Computed values

gas-phase reaction AlEt3(PH3) → AlEt3 + PH3; PBE0-D3(BJ) (remark: this method missed its lab check); bond dissociation enthalpy at 298 K: 52.5 kJ/mol; reaction entropy at 298 K and 1 bar: 138 J/(mol K)
the gas-phase reaction InPh3 → InPh2 + Ph; CCSD(T)//PBE0-D3(BJ) (remark: not checked against measurements); bond dissociation enthalpy at 298 K: 318.4 kJ/mol
gas-phase reaction Si(SiH3)(OMe)3 → Si(OMe)3 + SiH3; CCSD(T)//PBE0-D3(BJ); bond dissociation enthalpy at 298 K: 334.4 kJ/mol
gas-phase reaction Y(vinyl)Cl2 → YCl2 + vinyl; ωB97M(2)//PBE0-D3(BJ) (remark: not checked against measurements); bond dissociation enthalpy at 298 K: 339.5 kJ/mol
gas-phase reaction RuCl4 → RuCl3 + Cl; ωB97M(2)//PBE0-D3(BJ) (remark: not checked against measurements; a ground state's spin is unsure); bond dissociation enthalpy at 298 K: 256.6 kJ/mol
gas-phase reaction AsMe2(vinyl) → AsMe2 + vinyl; ωB97M-V//PBE0-D3(BJ) (remark: not checked against measurements); bond dissociation enthalpy at 298 K: 306.1 kJ/mol; Gibbs energy of reaction at 298 K and 1 bar: 253 kJ/mol; Gibbs energy of reaction at 500 K and 1 bar: 216 kJ/mol; Gibbs energy of reaction at 700 K and 1 bar: 180 kJ/mol
the gas-phase reaction MoOBr3 → MoBr3 + O; r²SCAN-D4//PBE0-D3(BJ) (remark: not checked against measurements); bond dissociation enthalpy at 298 K: 617.3 kJ/mol
gas-phase reaction Zn(SiH3)Cl → Zn(SiH3) + Cl; CCSD(T)//PBE0-D3(BJ); bond dissociation enthalpy at 298 K: 452.7 kJ/mol
gas-phase reaction RhCl2 → RhCl + Cl; ωB97M(2)//PBE0-D3(BJ) (remark: not checked against measurements; spin-orbit coupling is treated only roughly); bond dissociation enthalpy at 298 K: 311.1 kJ/mol
gas-phase reaction Zr(NMe2)3(NiPr2) → Zr(NMe2)3 + NiPr2; ωB97M(2)//PBE0-D3(BJ) (remark: not checked against measurements); bond dissociation enthalpy at 298 K: 375.3 kJ/mol
gas-phase reaction GeH4 → GeH3 + H; CCSD(T)//PBE0-D3(BJ); bond dissociation enthalpy at 298 K: 356.4 kJ/mol
the gas-phase reaction Y(vinyl)3 → Y(vinyl)2 + vinyl; CCSD(T)//PBE0-D3(BJ) (remark: not checked against measurements); bond dissociation enthalpy at 298 K: 345.4 kJ/mol
the gas-phase reaction Lu(OtBu)3 → Lu(OtBu)2 + OtBu; ωB97M-V//PBE0-D3(BJ) (remark: not checked against measurements); bond dissociation enthalpy at 298 K: 455.5 kJ/mol; Gibbs energy of reaction at 298 K and 1 bar: 407 kJ/mol; Gibbs energy of reaction at 500 K and 1 bar: 371 kJ/mol; Gibbs energy of reaction at 700 K and 1 bar: 335 kJ/mol
gas-phase reaction Ba(dmae)2 → Ba(dmae) + dmae, dmae: 2-dimethylaminoethoxo; ωB97M(2)//PBE0-D3(BJ) (remark: not checked against measurements); bond dissociation enthalpy at 298 K: 427.3 kJ/mol
gas-phase reaction Ti(GeH3)Cl3 → TiCl3 + GeH3; r²SCAN-D4//PBE0-D3(BJ) (remark: not checked against measurements); bond dissociation enthalpy at 298 K: 170.1 kJ/mol
gas-phase reaction Ru(PhEt)(dmbd) → Ru(PhEt) + dmbd, PhEt: ethylbenzene, dmbd: 2,3-dimethylbutadiene; CCSD(T)//PBE0-D3(BJ) (remark: not checked against measurements); bond dissociation enthalpy at 298 K: 383.9 kJ/mol
the gas-phase reaction BF3(NCMe) → BF3 + MeCN, NCMe: acetonitrile; r²SCAN-D4//PBE0-D3(BJ) (remark: this method missed its lab check); bond dissociation enthalpy at 298 K: 34.2 kJ/mol
gas-phase reaction SbMe2 → SbMe + Me; ωB97M-V//PBE0-D3(BJ); bond dissociation enthalpy at 298 K: 225.6 kJ/mol; Gibbs energy of reaction at 298 K and 1 bar: 185 kJ/mol; Gibbs energy of reaction at 500 K and 1 bar: 156 kJ/mol; Gibbs energy of reaction at 700 K and 1 bar: 128 kJ/mol
gas-phase reaction SnCl3(OH) → SnCl3 + OH; r²SCAN-D4//PBE0-D3(BJ) (remark: not checked against measurements); bond dissociation enthalpy at 298 K: 338.6 kJ/mol
gas-phase reaction TiCl3(NHMe) → TiCl3 + NHMe; PBE0-D3(BJ) (remark: not checked against measurements); bond dissociation enthalpy at 298 K: 303.8 kJ/mol; reaction entropy at 298 K and 1 bar: 168 J/(mol K)
gas-phase reaction LaBr → La + Br; PBE0-D3(BJ) (remark: not checked against measurements; a ground state's spin is unsure; spin-orbit coupling is treated only roughly); bond dissociation enthalpy at 298 K: 437.9 kJ/mol; reaction entropy at 298 K and 1 bar: 89 J/(mol K)
gas-phase reaction Zr(tBu)4 → Zr(tBu)3 + tBu; r²SCAN-D4//PBE0-D3(BJ) (remark: not checked against measurements); bond dissociation enthalpy at 298 K: 222.3 kJ/mol
gas-phase reaction AlCl(OH)2 → Al(OH)2 + Cl; ωB97M-V//PBE0-D3(BJ) (remark: not checked against measurements); bond dissociation enthalpy at 298 K: 504.2 kJ/mol; Gibbs energy of reaction at 298 K and 1 bar: 466 kJ/mol; Gibbs energy of reaction at 500 K and 1 bar: 440 kJ/mol; Gibbs energy of reaction at 700 K and 1 bar: 414 kJ/mol
the gas-phase reaction OsO3 → OsO2 + O; ωB97M-V//PBE0-D3(BJ) (remark: not checked against measurements); bond dissociation enthalpy at 298 K: 575.4 kJ/mol; Gibbs energy of reaction at 298 K and 1 bar: 529 kJ/mol; Gibbs energy of reaction at 500 K and 1 bar: 497 kJ/mol; Gibbs energy of reaction at 700 K and 1 bar: 466 kJ/mol
gas-phase reaction SiCl4(SMe2) → SiCl4 + Me2S; ωB97M-V//PBE0-D3(BJ) (remark: not checked against measurements; a ligand is only loosely held); bond dissociation enthalpy at 298 K: 11.6 kJ/mol; Gibbs energy of reaction at 298 K and 1 bar: -25 kJ/mol; Gibbs energy of reaction at 500 K and 1 bar: -55 kJ/mol; Gibbs energy of reaction at 700 K and 1 bar: -85 kJ/mol
gas-phase reaction Rh(EtCp)(cod) → Rh(EtCp) + cod, cod: 1,5-cyclooctadiene; ωB97M(2)//PBE0-D3(BJ) (remark: not checked against measurements); bond dissociation enthalpy at 298 K: 405.5 kJ/mol
gas-phase reaction Rh(hfac)(CO)2 → Rh(hfac)(CO) + CO, hfac: hexafluoroacetylacetonato; ωB97M-V//PBE0-D3(BJ) (remark: not checked against measurements); bond dissociation enthalpy at 298 K: 200.3 kJ/mol; Gibbs energy of reaction at 298 K and 1 bar: 152 kJ/mol; Gibbs energy of reaction at 500 K and 1 bar: 118 kJ/mol; Gibbs energy of reaction at 700 K and 1 bar: 84 kJ/mol
the gas-phase reaction As(CF3)3 → As(CF3)2 + CF3; PBE0-D3(BJ); bond dissociation enthalpy at 298 K: 240.8 kJ/mol; reaction entropy at 298 K and 1 bar: 197 J/(mol K)
gas-phase reaction MoCl5(OMe2) → MoCl5 + Me2O; ωB97M-V//PBE0-D3(BJ) (remark: this method missed its lab check); bond dissociation enthalpy at 298 K: 63.6 kJ/mol; Gibbs energy of reaction at 298 K and 1 bar: 18 kJ/mol; Gibbs energy of reaction at 500 K and 1 bar: -13 kJ/mol; Gibbs energy of reaction at 700 K and 1 bar: -44 kJ/mol
gas-phase reaction TeMeCl → TeCl + Me; r²SCAN-D4//PBE0-D3(BJ) (remark: spin-orbit coupling is treated only roughly); bond dissociation enthalpy at 298 K: 201.6 kJ/mol
gas-phase reaction As(tBu)Cl2 → AsCl2 + tBu; ωB97M(2)//PBE0-D3(BJ); bond dissociation enthalpy at 298 K: 254.5 kJ/mol
gas-phase reaction NiCp(allyl) → Ni(allyl) + Cp; ωB97M-V//PBE0-D3(BJ) (remark: not checked against measurements; unsure, as CCSD(T) disagrees); bond dissociation enthalpy at 298 K: 368.1 kJ/mol; Gibbs energy of reaction at 298 K and 1 bar: 307 kJ/mol; Gibbs energy of reaction at 500 K and 1 bar: 265 kJ/mol; Gibbs energy of reaction at 700 K and 1 bar: 223 kJ/mol